Simulation summary

Q: What does r2SCAN on r2SCAN+rVV10 geometries give for a freestanding (100)-oriented tetragonal Hf$_{0.5}$Zr$_{0.5}$O$_{2}$ (P42/nmc) thin film with a thickness of 8 cation layers (Miller indices referred to a 3.6 × 3.6 × 5.2 Å cell, alternating Hf and Zr planes, 3 HF adsorbed per 37 Å² cell on each surface) (remark: not checked against measurements; it may have no barrier to the lower form; only metastable)?
A: The surface energy (mean of both faces, relative to the crystal and free HF at 0 K) is -0.92 J/m² and the energy relative to the bulk monoclinic (P21/c) phase and free HF at 0 K is -152.6 meV per cation.

Task: estimate the PBEsol on r2SCAN+rVV10 geometries result for a slab model of the antipolar orthorhombic Pbca HfO$_{2}$ (211) surface (free-standing, 5 cation layers) (indexed with a = 10.0 Å, b = 5.2 Å, c = 5.0 Å, coverage of 3 HF per 89 Å² on each surface) (remark: not checked against measurements).
Answer: surface energy (mean of both faces, relative to the crystal and free HF at 0 K) 0.23 J/m², energy relative to the bulk monoclinic (P21/c) phase and free HF at 0 K 107.4 meV per cation, energy of the crystal that it was cut from relative to the bulk monoclinic (P21/c) phase 42.3 meV per cation and energy change from the bare film (per HF taken up, negative if favorable) -1.982 eV